PON (P4_1, #76) by DFT (r2SCAN) => mean atomic volume 12.3 Å³/atom
Ca2Pb (Pnma, #62) by r2SCAN+rVV10 => mean atomic volume 32.0 Å³/atom